Compound; Space group; System; Theory; Remark; Result
amorphous 1:1:2 indium-gallium-zinc oxide; -; "O atom (bonded to 2 Ga and 1 Zn; 3.72 Å from the defect) at an O vacancy (charge 0; the missing O was bonded to 1 In, 1 Ga and 2 Zn; nearest metals Zn at 1.8 Å, Ga at 2.1 Å, In at 2.5 Å, Zn at 2.6 Å and Zn at 2.9 Å)"; LAK on r²SCAN geometries; "such values missed their lab check; a learned potential made the glass"; quadrupole coupling C_Q of ¹⁷O 4.09 MHz
the aqueous cleavage of the Si-Br bond of Si(SiH3)3-Br (a cluster model of silicon after a halogen's etch) by HO2⁻ (keeping its O-O bond); -; 3 further explicit waters, etchant at 1 mol/L, associative path; ωB97M-V/SMD//B3LYP-D4; "this method missed its lab check; rough, as its top isn't a saddle"; "gas-phase electronic part of the Gibbs energy barrier at 25 °C -80.0 kJ/mol; continuum solvation part of the Gibbs energy barrier at 25 °C 53.3 kJ/mol; zero-point part of the Gibbs energy barrier at 25 °C 7.0 kJ/mol; thermal enthalpy part of the Gibbs energy barrier at 25 °C 2.4 kJ/mol; entropic (-TΔS) part of the Gibbs energy barrier at 25 °C 48.3 kJ/mol"
C-precovered Ru(0001) (3.9 C per nm²) with adsorbed RuO3; -; supercell area of 1.02 nm²; rev-vdW-DF2; "this method missed its lab check on clean surfaces; the layer rearranges into a higher form than its reference, and a lower one may exist; an adsorbed state may be short-lived; the search may have missed a lower arrangement of the layer"; "adsorption energy (negative if bound) -3.91 eV; change in adsorption energy from the clean surface (positive if weaker) 1.02 eV"
the gas-phase dissociative ionization e⁻ + SiMe2(OSiH3) → SiMe2 + SiH3O⁺ (rearranged) + 2 e⁻; -; -; B2GP-PLYP-D3(BJ)//ωB97X-D3(BJ); not checked against measurements; thermochemical threshold energy at 0 K 10.78 eV
Si DB with three C nearest neighbours near the interface of SiO2/4H-SiC, polar faces; -; 0.8 Å into the 4H-SiC from interface 1, the Si face, (0001), of 4H-SiC against SiO2, total charge 0, reaction: Si• + HCl → Si-Cl + H; HISS + transition-state theory with a kT/h prefactor; "one path at one site in one model; the released atom ends up bonded, not free; an end point may not be fully relaxed; not checked against measurements"; "log10 of the zero-point-corrected reverse rate per second (at 125 °C) -19.8; log10 of the zero-point-corrected reverse rate per second (at 400 °C) -6.2"
gas-phase reaction BiH2I → BiH2 + I; -; -; PBE0-D3(BJ); -; "Bi-I distance to the leaving ligand in the reactant 2.806 Å; total Wiberg-Mayer bond order to the leaving ligand 0.95; relaxed force constant of the bond that breaks 139 N/m; Bader charge on the leaving ligand in the reactant -0.38 e; electronic dissociation energy to unrelaxed fragments 241 kJ/mol"
fluorinated monoclinic HfO2(-111) surface at a F coverage of 18.3 nm⁻²; -; reaction Hf* + 4 F* + 4 SiBr4(g) → Hf vacancy + HfBr4(g) + 4 SiFBr3(g) at a top Hf atom (originally bonded to already come out onto the surface, 6.3 Å from its site, and has 6 F), 1.31 nm² supercell with the surface rebuilt; r²SCAN+rVV10; "this method missed its lab check on which materials etch; the surface has many rebuilt forms, and lower ones may exist; the surface is metastable, as it has a lower form"; overall reaction energy per atom removed 1.41 eV
aqueous oxidation of the Si-H bond of Si(OSiH3)(SiH3)(OH)-H (a cluster model of silicon with oxygen) by H2O2; -; +3 explicit H₂O, c(etchant) = 1 mol/L, stepwise oxidation, alternative to the most favorable path found; r²SCAN-D4/SMD//B3LYP-D4; this method missed its lab check; Gibbs energy barrier at 25 °C (largest rise from the reactants or any minimum reached first) 66.3 kJ/mol
polar orthorhombic ZrO2 (space group 29) with cation-site Gd at 6.25% and compensating O vacancies on 1.56% of the O sublattice; -; (001) layer biaxially strained by +3%, one Zr30Gd2O63 quasirandom cell, no configurational averaging; r²SCAN+rVV10; -; "volume per cation site 35.87 Å³; mean polar displacement of the anions from their fluorite sites 0.226 Å; mean in-plane stress (positive if tensile) 10.6 GPa"
unsupported 8-cation-layer slab model of the (01-12) surface of α-Al2O3 (corundum, R-3c); -; indices defined for lattice constants 4.8, 4.8, 13.0 Å, nothing adsorbed; r²SCAN+rVV10; this method missed its lab check; "change from the bulk in the spacing between cation layers 1 and 2 (counted from the surface, mean of both faces) -9.7 %; change from the bulk in the spacing between cation layers 2 and 3 (counted from the surface, mean of both faces) 2.8 %; change from the bulk in the spacing between cation layers 3 and 4 (counted from the surface, mean of both faces) -1.0 %; change from the bulk in the spacing between cation layers 4 and 5 (counted from the surface, mean of both faces) 0.1 %"
hexagonal LaZn5; P6/mmm; r2SCAN-relaxed structure; LAK; -; "ballistic conductance per area (across the (0001) plane) 0.452 ×10¹⁵ S/m²; ballistic conductance per area (across the (10-10) plane) 0.373 ×10¹⁵ S/m²; ballistic conductance per area (across the (11-20) plane) 0.383 ×10¹⁵ S/m²; ballistic conductance per area (across the (10-11) plane) 0.454 ×10¹⁵ S/m²"
non-crystalline MgSiO3; -; reaction Si-O + NH3 → Si-NH2 + H-O of one molecule with one Si-O bond, one site chosen for a low-lying TS, bond length 1.65 Å, attacked Si neighbors: 4 O, leaving O neighbors: 1 Si + 2 Mg, angles to the bond: 93°, 113°; PBE0-D3(BJ) on r²SCAN+rVV10 geometries; a learned potential made the glass; "calculated gap of the cell at Γ (before the molecule comes) 6.43 eV; calculated gap of the cell at Γ (with the molecule beside it, before it reacts) 6.68 eV; calculated gap of the cell at Γ (in the product) 6.41 eV"
AlBr2Cl on the Al-terminated (110) surface of Al3Ti; -; -; optB88-vdW//rev-vdW-DF2; the same calculation in rev-vdW-DF2 missed its lab check on binding energies; "harmonic free energy of adsorption at 10 Pa (200 °C) -0.81 eV; harmonic free energy of adsorption at 10 Pa (300 °C) -0.55 eV; harmonic free energy of adsorption at 10 Pa (400 °C) -0.29 eV"
amorphous HfO2 with 6.7 OH per 100 Å² of surface; -; "reaction O-H* + Ru(tmm)(CO)3 → O-Ru(CO)3(tmm·H)* (Ru(tmm)(CO)3 = tricarbonyl(trimethylenemethane)ruthenium) at a full inhibitor layer of (dimethylamino)trimethylsilane (bound by SiMe3(NMe2) + H* → SiC3H9* + C2H7N; 2.5 per nm²), less one molecule per cell,, surface cell area 1.19 nm², p = 10 Pa"; transition-state theory on rev-vdW-DF2//r²SCAN+rVV10; "not checked against measurements; one patch of a glass that a learned potential made; with estimated vibrations"; log10 of the rate constant of the reaction from the adsorbed state in s⁻¹ (250 °C) -6.2
antipolar Pbca phase of HfO2 with 3.12% of the cations replaced by La, another 3.12% by Gd and 1.56% of the O atoms removed for charge compensation; -; 0 GPa, Hf30LaGdO63 quasirandom supercell, single configuration; r²SCAN+rVV10; -; volume per cation site 33.40 Å³
a-SiO2 functionalized with OH at 4.1 groups/nm²; -; "C atom (in a molecule with no bond to the surface; bonded to 2 O and C) of intact adsorbed tBuCOOH, at a coverage of 0.69/nm²"; r²SCAN+rVV10; "one small patch, and a learned potential made the glass; the surface is metastable, as it has a lower form"; "shortest bond length C-O 1.23 Å; longest bond length C-O 1.32 Å; bond length C-C 1.51 Å; height above the adsorbate-free surface's top heavy atom -0.2 Å"
gaseous SbH2⁻; -; anion of: antimony dihydride; ωB97M-V//ωB97X-D3(BJ); -; ground-state spin multiplicity 1
substitutional As on one Si site 4.6 Å below the Si-terminated NiSi2(111) surface; -; -; rev-vdW-DF2; this method missed its lab check on pure metals; substitution energy (As taken from gaseous AsH3 minus 3/2 H2, Si returned to solid Si) -0.01 eV
gas-phase reaction AlEt3(CO) → AlEt3 + CO; -; -; PBE0-D3(BJ); this method missed its lab check; "bond dissociation enthalpy at 298 K 39.5 kJ/mol; reaction entropy at 298 K and 1 bar 138 J/(mol K)"
orthorhombic YAlSi; Cmcm; r2SCAN-relaxed structure, a < c < b; r²SCAN + Boltzmann transport with a constant mean free path; not checked against measurements; "transverse orbital magnetoresistance Δρ/ρ (averaged over three axes, with field times mean free path at 100 T nm) 1.3 %; transverse orbital magnetoresistance Δρ/ρ (averaged over three axes, with field times mean free path at 1000 T nm) 38 %; longitudinal orbital magnetoresistance Δρ/ρ (averaged over three axes, with field times mean free path at 100 T nm) 0.46 %; longitudinal orbital magnetoresistance Δρ/ρ (averaged over three axes, with field times mean free path at 1000 T nm) 15 %"
amorphous In-Ga-Zn oxide (In:Ga:Zn = 1:3:2); -; "Ga atom (neighbours O at 1.85, 1.85, 1.87 and 2.00 Å; nearest metal Ga at 2.91 Å), defect-free, quenched sample 2"; HSE06 ΔSCF on r²SCAN geometries; "not checked against measurements; a learned potential made the glass"; core-level Ga 2p binding-energy shift (relative to its element's mean in the defect-free film) -0.15 eV
interstitial O at the Σ5 (310)[001] symmetric tilt grain boundary in fluorite CoSi2; -; one solute atom per 0.89 nm²; DFT (PBEsol); "not checked against measurements; the fracture surfaces are metastable"; Rice-Wang change in the work of separation per solute atom (negative if embrittling) (solute at its most stable site on either fracture surface) -1.21 eV
gas-phase reaction AlH3(NMe3) + NH3 → AlH2(NH2)(NMe3) + H2; -; -; CCSD(T)//PBE0-D3(BJ); "not checked against measurements; the barrier from the reactants' complex may be much higher"; activation enthalpy at 298 K (one step, from separated reactants) 76.1 kJ/mol
silicon (100) surface in the 2×1 reconstruction with one hydrogen atom bonded to each dimer atom; -; "surface Si atom (bonded to H and 2 Si, and to Br of the adsorbate; level with the adsorbate-free surface's top heavy atom; one of 2 alike) beside reacted Br2 (split into 2 × Br (on Si)), at a coverage of 0.85/nm²"; r²SCAN+rVV10; other products may be lower; "bond length Si-H 1.48 Å; bond length Si-Si 2.33 Å; bond length Si-Br (to the adsorbate) 2.24 Å"
tetragonal GeSi3; P-4m2; platinum dopant on a germanium site, chemically ordered alloy; DFT (r2SCAN); may be far off, from a poor partition; "Bader charge of the Pt atom (defect charge +1) -1.72 e; Bader charge of the Pt atom (defect charge 0) -1.83 e; Bader charge of the Pt atom (defect charge -1) -1.93 e"
the gas-phase ligand exchange CoCp(CO)2 + AlH3 → CoH(CO)2 + AlH2Cp; -; -; ωB97M-V//ωB97X-D3(BJ); "not checked against measurements; one step's saddle wasn't found in DFT"; transition-state enthalpy at 298 K (relative to the separated reactants, singlet path, step 2 of 2) 5.0 kJ/mol
HCHO on NH-terminated TiN(111), with 1 ML NH in the next-layer N sites; -; coverage 1.08 × 10¹⁴ cm⁻², molecular state; r²SCAN+rVV10; "not checked against measurements; an idealized termination"; adsorption energy (negative if bound) -0.26 eV
an isolated pair of neutral Na and Cd atoms; -; lowest electronic state found; scalar-relativistic r²SCAN; -; "energy of the next electron configuration found above the lowest (0.9 Å apart) 0.89 eV; energy of the next electron configuration found above the lowest (1 Å apart) 0.28 eV; energy of the next electron configuration found above the lowest (1.1 Å apart) 0.52 eV; energy of the next electron configuration found above the lowest (1.2 Å apart) 0.32 eV; energy of the next electron configuration found above the lowest (1.3 Å apart) 0.18 eV; energy of the next electron configuration found above the lowest (1.4 Å apart) 0.08 eV"
clean AlN(0001) 2x2, Al adatom model; -; "reaction C3H8(g) → CH(CH3)2* + H* (dissociative adsorption; CH(CH3)2 goes to the Al rest atom and H to the Al adatom) at an adatom and the nearest rest atom (bare Al and bare Al), 1.00 nm² supercell"; HSE06-D3(BJ)//r²SCAN+rVV10; not checked against measurements; "adsorption energy before reaction (negative if bound) -0.36 eV; reaction energy (from the separated reactants to the product) -0.69 eV; reaction energy (from the separated reactants to the product, at the best site found) -0.86 eV"
O vacancy near the amorphous Al2O3/β-Ga2O3(-201) interface; -; distance to interface 2 = 1.0 Å, in a-Al2O3, Al coordination number 3; hybrid DFT (HSE06); one site in one model; "net spin moment (charge state +1) 1 μB; shortest distance across the vacancy, Al-Al (charge state +1) 2.94 Å; largest Hirshfeld spin of one atom, on Al (charge state +1) 0.21 μB"
TiSi2; Fddd; randomly placed Si vacancies, 11.9 per 100 lattice sites, or 18% of the Si sites; r²SCAN on PBEsol geometries; "the lattice partly rebuilt itself on relaxing; a cell changed shape, which a film might not allow; not fully relaxed"; density of states at the Fermi level 0.49 states/(eV atom)
gaseous Zn(SiCl3)Cl; -; -; PBE0-D3(BJ); -; "dipole moment 0.57 D; HOMO energy -8.55 eV; calculated HOMO-LUMO gap 6.89 eV; zero-point energy 19.7 kJ/mol; standard entropy at 298 K 400 J/(mol K); harmonic wavenumber of the strongest infrared band 577 cm-1"